one fluorine atom introduced into the amorphous Ti₄₂C₁₇N₄₁ structure (in one cell, at the most stable site, with nearby atoms Ti 1.96, Ti 2.03, N 2.52 Å away, without zero-point energy) was studied in RPBE on rescaled r2SCAN geometries (remark: not checked against measurements; a learned potential made the glass), where its solution energy per atom at the most stable site relative to F₂ gas equals -3.80 eV.

Within r2SCAN+rVV10//rev-vdW-DF2, Cl-precovered Ru(0001) (6.9 Cl per nm²) with adsorbed BH₃ (1.02 nm² cell) (remark: the same calculation in rev-vdW-DF2 missed its lab check on clean surfaces) is found to have an adsorbate binding energy (negative = attractive) of -1.75 eV and a change in adsorption energy relative to the clean surface (positive = weaker binding) of 1.59 eV.

Within r2SCAN+rVV10 on rev-vdW-DF2 geometries, an ordered monolayer of the silanetriol C7H10O3Si (O-H* + R-Si(OH)3 → O-Si(OH)2R* + H2O, R = benzyl) on hydroxylated (0001) surface of α-quartz SiO₂ (geminal silanols, 9.7 OH/nm²) (3.25 molecules per nm², 2 per cell) (remark: not checked against measurements; the silanes aren't cross-linked) is found to have a per-molecule reaction energy ΔE_r (from the uncoated surface and gaseous reactant, ΔE_r < 0 favorable) of -0.79 eV.

Within HSE06 on r2SCAN geometries, interstitial N at the threading mixed (a+c) dislocation in GaN (space group P63mc) (Burgers vector 1/3⟨11-23⟩, line along [0001], glide plane (1-100), lowest core structure found, one defect per 10.4 Å of line) (remark: not checked against measurements; the charge correction is unsure) is found to have a charge transition level ε(+3/0) at the dislocation core, relative to the bulk VBM of 1.61 eV and a charge transition level ε(0/-1) at the dislocation core, relative to the bulk VBM of 1.97 eV.

Within PBEsol on HSE06 geometries, the (O_C + Be_C) complex in cubic diamond (C) (charge -1, spin 1/2, about Cs symmetry, nucleus: C with 4 C at 1.49 to 1.55 Å, 1.49 Å from the atom with the most spin) is found to have an A_iso(¹³C) of -19.6 MHz, a dipolar part of the ¹³C hyperfine interaction, (A∥ − A_iso)/2 of 1.15 MHz and a ∫(ρ↑ − ρ↓) dV over the atom's Voronoi cell of 0.003 electrons.

Co(tmeda)Cl₂* + SiCl₃* → Co(tmeda)Cl* + SiCl₄* on Co/Si-terminated CoSi₂(110) (tmeda: tetramethylethylenediamine) was studied in RPBE//rev-vdW-DF2 (remark: a lower minimum lies just before the saddle; only an estimate, as no saddle converged; further bonds break past the saddle), where its transition-state energy relative to the separately adsorbed reactants equals 0.17 eV.

The (Va_N + C_N) complex in cubic BN (space group F4̄3m, #216) (charge -1, spin 1/2, about Cs symmetry, nucleus: N with 4 B at 1.53 to 1.58 Å, 4.01 Å from the atom with the most spin, mean of 2 alike) was studied in HSE, where its N_p↑ − N_p↓ in the atom's PAW sphere equals 0.009 electrons.

Within HSE, the (Va_O + Nb_Hf) complex in monoclinic HfO₂ (charge +2, spin 1/2, on the O site with 3 Hf at a mean 2.08 Å, about C1 symmetry, nucleus: Nb with 6 O at 1.92 to 2.24 Å, part of the defect and with the most spin) (remark: not checked against measurements) is found to have a C_Q(⁹³Nb) of 80.1 MHz and a η of 0.86.

the reaction MeCpH* → (MeCp)* + H* on Al-terminated D023-ZrAl3(110) (MeCpH: 1-methylcyclopentadiene) was studied in rev-vdW-DF2, where its C-H separation at the saddle point for the dissociating bond equals 1.44 Å, its rigid-slab imaginary frequency at the first-order saddle point, given as a positive number equals 1078 cm-1, its net charge on the adsorbate at the saddle point (Bader partitioning) equals -0.61 e and its ZPE correction to E_a,fwd equals -0.19 eV.

Within GGA-PBEsol, O diffusion along the (101̄2)[12̄10] symmetric tilt grain boundary in hcp Ti (remark: the same calculation in r2SCAN missed its lab check; not relaxed in its magnetic state) is found to have a Q along [12̄10] (formation + migration) of 1.41 eV, a Q along [101̄1̄] (formation + migration) of 1.75 eV, a minimum activation energy over directions, referenced to bulk diffusion of -0.79 eV and a minimum Q_gb plus segregation energy, relative to lattice diffusion of -0.87 eV.

Within r2SCAN+rVV10, a bilayer of WSiGeN4 (N-Si-N-W-N-Ge-N from the bottom) on WSiGeN4 (N-Ge-N-W-N-Si-N from the bottom) with its upper layer shifted 1/6 of the cell's long diagonal from AbBcBbA AcCbCcA stacking (sites lettered from the bottom, anions in capitals, AbBcBbA BaAcAaB is at 1/3) (remark: not checked against measurements) is found to have an energy relative to AbBcBbA BaAcAaB stacking of 62.05 meV per unit cell and a distance from the top atomic plane of the lower layer to the bottom atomic plane of the upper layer of 3.218 Å.

tetragonal (P42/nmc) HfO2 with Sn on 6.25% of the cation sites (clamped to the polar phase's (001) plane at -2% biaxial strain, in its own lowest orientation, one quasi-random Hf30Sn2O64 cell) was studied in r²SCAN (remark: the same calculation in r2SCAN+rVV10 missed its lab check; the tetragonal cell is distorted, and is tetragonal only on average), where its energy relative to the polar orthorhombic Pca2_1 film equals 58.9 meV per formula unit.